Computed values

Crystal & Symmetry & System & Functional & Remark & Result \\
\hline
rutile titanium dioxide & - & Ga_Ti, charge -1, atom: Ti with 6 O at 1.90 to 2.05 Å, 3.5 Å from the defect & r²SCAN ΔSCF & such values missed their lab check, which had only other elements & E_B(Ti 2p) − E_B(Ti 2p, perfect crystal) -0.05 eV; initial-state component of the titanium 2p XPS chemical shift, referenced to the defect-free host -0.09 eV; final-state contribution to the Ti 2p core-level shift relative to the perfect crystal 0.04 eV \\
In_Li defect at the (11-20) 180° domain wall in R3c LiNbO3 & - & Y-type domain wall, defect charge +2, position (0.25, 0.25, 0.25) referred to the paraelectric parent's rhombohedral cell, one defect per 82 Å² in the wall plane & PBEsol on r²SCAN+rVV10 geometries & not checked against measurements & E_b of the pristine domain wall (same wall area) 0.172 eV \\
pair of neutral Mg and V atoms in vacuum & - & state: lowest found, energy reference: free atoms & scalar-relativistic MP2 & not checked against measurements & interaction energy ΔE_int at 0.15 Å 9674.9 eV; interaction energy ΔE_int at 0.2 Å 5524.0 eV; interaction energy ΔE_int at 0.25 Å 3470.8 eV; interaction energy ΔE_int at 0.3 Å 2359.3 eV; interaction energy ΔE_int at 0.35 Å 1656.5 eV; interaction energy ΔE_int at 0.4 Å 1153.1 eV \\
OH-terminated amorphous SiO2 (4.1 OH nm⁻²) & - & (2,4-dimethylpentadienyl)(ethylcyclopentadienyl)ruthenium adsorbed on a full inhibitor layer of bis(dimethylamino)dimethylsilane (bound by SiMe2(NMe2)2 + H* → SiC4H12N* + C2H7N; 2.1 per nm²), 1.45 nm² surface unit cell & transition-state theory on HSE06-D3(BJ)//r²SCAN+rVV10 & not checked against measurements; one patch of a glass that a learned potential made; the slab has a lower form; with estimated vibrations & Arrhenius E_a for molecular desorption at 250 °C 0.75 eV; log10 k_des (k_des in s⁻¹) for desorption of the intact molecule at 150 °C 9.9; log10 k_des (k_des in s⁻¹) for desorption of the intact molecule at 250 °C 11.6; log10 k_des (k_des in s⁻¹) for desorption of the intact molecule at 350 °C 12.8 \\
W(110) (clean surface) & - & reaction HfCp(NMe2)3 → Hf(C5H5)(NMe2)2* + NMe2* (HfCp(NMe2)3 = (cyclopentadienyl)tris(dimethylamido)hafnium) at a full inhibitor layer of thiophene (bound by thiophene → C4H4S*; 2.7 per nm²), 1.48 nm² supercell, gas pressure 10 Pa & transition-state theory on r²SCAN+rVV10 & not checked against measurements; other bonds change too; with estimated vibrations & lg(A/s⁻¹) for the forward reaction of the adsorbed reactant, T = 250 °C 8.2; decadic logarithm of the rate coefficient in s⁻¹ for reaction out of the adsorbed state at 250 °C -2.0 \\
Ga-substituted NiSi2(111) (Si-terminated, one Si → Ga, site depth 3.0 Å) & - & - & RPBE on rescaled rev-vdW-DF2 geometries & the same calculation in rev-vdW-DF2 missed its lab check on pure metals & E_subst for Ga replacing Si, with μ(Ga) = E(GaH3, gas) − (3/2)E(H2, gas) and μ(Si) = E(solid Si) per atom -1.35 eV; segregation energy E_seg with respect to the same type of site at a depth of 4.6 Å (negative if this site is favoured) -0.01 eV \\
hydroxylated (-111) surface of monoclinic ZrO2, with 4.5 bridging OH groups per nm² & - & reaction Mo(MeCp)(CO)2(NO) → Mo(MeCp)(CO)(NO)* + CO (Mo(MeCp)(CO)2(NO) = dicarbonyl(methylcyclopentadienyl)(nitrosyl)molybdenum), 1.33 nm² surface unit cell & ωB97M-V//r²SCAN+rVV10 & r2SCAN+rVV10 missed its lab check on barriers; a lower path may exist & E_a from the adsorbed state 0.84 eV; TS energy relative to separated reactants -0.34 eV \\
Cl on O's site in amorphous In-Ga-Zn oxide (In:Ga:Zn = 5:1:3) & - & at an O site originally bonded to Zn at 2.10 Å, In at 2.10 Å, In at 2.12 Å, In at 2.33 Å, Fermi level at the conduction band minimum, against ½Cl2 and ½O2 & r²SCAN & a learned potential made the glass; not checked against measurements; one site in one model & formation energy in charge state +1 1.06 eV \\
gaseous GaMe3(AsH3) & - & name: (arsine)trimethylgallium & ωB97M-V//ωB97X-D3(BJ) & not checked against measurements; the ion is at best metastable; a dipole-bound anion wouldn't show in this basis & adiabatic electron affinity E_ea -0.07 eV \\
free-standing HfO2 slab (parent phase: monoclinic P21/c, orientation: (-101), cation layers: 10) & - & zero adsorbate coverage & one-shot HSE06 on r²SCAN+rVV10 orbitals and geometries & not checked against measurements & E_surf (mean of both faces) 1.5 J/m2; energy with respect to the bulk monoclinic (P21/c) phase 318.6 meV per cation \\
NH2 adsorbed on CH2CHCH2-precovered Rh(111) with 3.0 CH2CHCH2 per nm² & - & 1.01 nm² surface supercell & RPBE//rev-vdW-DF2 & the same calculation in rev-vdW-DF2 missed its lab check on clean surfaces & ΔE_form (ref. NH3(g) and H2(g)) 0.50 eV; E_ads − E_ads(clean surface), positive if weaker 0.42 eV \\
Ca-substituted m-phase HfO2 (P21/c) with a Ca cation fraction of 6.25% and a compensating O-vacancy fraction of 3.12% & - & epitaxial constraint: polar phase (001), biaxial strain -2%, orientation of lowest energy for this phase, 1 SQS, Hf30Ca2O62 & r²SCAN+rVV10 & not checked against measurements & ε_r^S (static, mean) 16.1; strain-clamped static relative permittivity normal to the film, longest cell axis out of plane and unique twofold axis in plane 14.4; average high-frequency dielectric constant ε_∞ 4.49; smallest principal component of the clamped static dielectric tensor 14.0; middle eigenvalue of the static dielectric tensor at fixed strain 16.9; maximum principal value of the clamped static dielectric tensor (constant strain) 17.5 \\
biaxially strained (+1.5%) clean Ge(001)-(2×1) & - & reaction SiH3CH3(g) → SiH2CH3* + H* (dissociative adsorption) at the two atoms of one dimer (bare Ge and bare Ge), surface cell area 2.64 nm² & transition-state theory on rev-vdW-DF2//r²SCAN+rVV10 & r2SCAN+rVV10 missed its lab check on barriers & log rate (base 10, s⁻¹ per free site) with the gas at 1 Torr as the initial state, at 300 °C -0.9; log rate (base 10, s⁻¹ per free site) with the gas at 1 Torr as the initial state, at 400 °C -0.5; log rate (base 10, s⁻¹ per free site) with the gas at 1 Torr as the initial state, at 500 °C -0.1; log10 of the rate constant in s⁻¹ from the adsorbed state at 300 °C 6.7; log10 of the rate constant in s⁻¹ from the adsorbed state at 400 °C 7.5; log10 of the rate constant in s⁻¹ from the adsorbed state at 500 °C 8.1 \\
reaction Ti(CH3)2Cp2(g) + 4 SiHCl3(g) + 4 H2(g) → TiSi2(s) + 2 SiCl4(g) + 6 C2H4(g) + 4 HCl(g) & - & - & optB88-vdW//rev-vdW-DF2 & this method missed its lab check, putting depositions too far uphill & ZPE-uncorrected reaction energy (electronic energies only) 4.39 eV; Gibbs free energy of reaction at 200 °C and 1 bar partial pressure of each gas 2.30 eV; Gibbs free energy of reaction at 300 °C and 1 bar partial pressure of each gas 1.78 eV; Gibbs free energy of reaction at 400 °C and 1 bar partial pressure of each gas 1.28 eV \\
3C-silicon carbide & - & Re_C & r²SCAN with HSE06 band edges & a further charge may be stable & highest stable charge q 3 e; lowest stable charge state 0.00 e \\
amorphous Al2O3 with a surface OH density of 7.2 nm⁻² & - & surface O atom (bonded to H and Al, and to Ti of the adsorbate; 0.3 Å below the adsorbate-free surface's top heavy atom) beside intact adsorbed TiCl4, surface coverage 0.90 nm⁻² & r²SCAN on r²SCAN+rVV10 geometries & one small patch, and a learned potential made the glass; the surface is metastable, as it has a lower form & ground-state QTAIM charge of O -1.41 e; Bader charge on O in the core-hole state, including the charge of the hole -0.88 e \\
aluminum nitride & - & Co_Al, μ_i = μ_i(pure element) for every species & HSE & a hybrid suits this metal reservoir poorly; not checked against measurements & defect formation energy E^f for a mid-gap Fermi level 3.29 eV; ground-state defect charge for E_F − E_V = E_g/2 -1 e; formation energy at the VBM for charge state +1 3.42 eV; formation energy at the VBM for charge state 0 3.99 eV; formation energy at the VBM for charge state -1 6.09 eV; formation energy at the VBM for charge state -2 11.60 eV \\
cubic iron & Im-3m & fully relaxed (110)[1-10] shear deformation & GGA-PBEsol & - & change in volume when sheared to 21% strain 1.4 %; change in volume when sheared to 24.5% strain 1.7 % \\
In-Ga-O in the amorphous phase (In:Ga at. ratio 1:5) & - & Ga atom (neighbours O at 1.82, 1.84 and 1.86 Å; nearest metal Ga at 3.00 Å; 1.66 Å from the defect) with the most spin in its sphere at an O vacancy (charge +1; the missing O was bonded to 1 In and 2 Ga; nearest metals Ga at 1.7 Å, In at 1.9 Å, Ga at 2.3 Å, Ga at 3.2 Å and Ga at 3.4 Å) & LAK on r²SCAN geometries & a learned potential made the glass; this form is never the stable one in HSE06 & site-projected s spin magnetisation (PAW sphere) 0.076 electrons; p-electron spin moment of the atom within its PAW sphere 0.093 electrons; n_d↑ − n_d↓ in the atom's PAW sphere 0.015 electrons \\
solid Ru(C9H12)(C10H8) (C9H12 has SMILES C1=CC2CC=CC(C1)C2, C10H8 has SMILES c1ccc2ccccc2c1) & - & molecular crystal, space group P-1, 2 formula units per primitive cell & PBE0-D4//rev-vdW-DF2 & the same calculation in rev-vdW-DF2 missed its lab check on differences between like compounds; melting and decomposition are ignored; this method overstates metal-organics' vapor pressures, on average over tenfold & decimal logarithm of the saturated vapour pressure in Pa at 25 °C -2.4; decimal logarithm of the saturated vapour pressure in Pa at 100 °C 1.3; decimal logarithm of the saturated vapour pressure in Pa at 150 °C 3.0; decimal logarithm of the saturated vapour pressure in Pa at 200 °C 4.4; solid–vapour equilibrium temperature at 1 Torr 395 K \\
gas-phase reaction Al(CH3)ClF → AlF + CH3Cl & - & - & rev-vdW-DF2//PBE0-D3(BJ) & the same calculation in ωB97M-V missed its lab check on main-group barriers; a bond opens before this saddle, over an unknown barrier & transition-state enthalpy relative to reactants at 298 K, one step 376.5 kJ mol⁻¹ \\
dangling bond on an As atom back-bonded to one As, one Ga and one In, near the interface between Al2O3 and In0.5Ga0.5As(001) terminated by As & - & 1.4 Å into the In0.5Ga0.5As from interface 2, the lower As-terminated (001) face of In0.5Ga0.5As against Al2O3, total charge +1, reaction: As-H + H in a bond of the channel → bare As + H2 & r²SCAN & one path at one site in one model; the bonds that change differ from those named; more than one step, with one saddle converged; not checked against measurements & transition state energy (E_TS) with respect to the isolated neutral DB, gaseous H2 and a hole at the In0.5Ga0.5As valence band edge 1.31 eV \\
bare Ru(0001) slab & - & C atom (bonded to 2 H, C and Al) of intact adsorbed AlEt3, surface coverage 0.99 nm⁻² & r²SCAN ΔSCF on r²SCAN+rVV10 geometries & its lab check passed, but had no case like this; partly dissociated, with a bond stretched by over 18% & C 1s binding energy (referenced to the Fermi level, calibrated to one measured line) 283.43 eV \\
amorphous InGaZnO4 (cooled at 270 K/ps) & - & In atom (neighbours O at 2.05, 2.13, 2.14, 2.15 and 2.27 Å; nearest metal Ga at 2.99 Å; 3.97 Å from the defect) at an O vacancy holding one H (charge 0; as H on metal; the missing O was bonded to 2 In and 1 Zn; nearest metals In at 1.8 Å, In at 2.0 Å, In at 2.6 Å, Ga at 3.2 Å and Ga at 3.3 Å) & LAK on r²SCAN geometries & not checked against measurements; a learned potential made the glass; the isotropic part lacks core polarization; this form is never the stable one in HSE06 & isotropic ¹¹⁵In HFCC 423 MHz; smallest-magnitude principal value of the ¹¹⁵In hyperfine tensor 387 MHz; intermediate-magnitude principal value of the ¹¹⁵In hyperfine tensor 389 MHz; principal value of A(¹¹⁵In) with the largest magnitude 492 MHz \\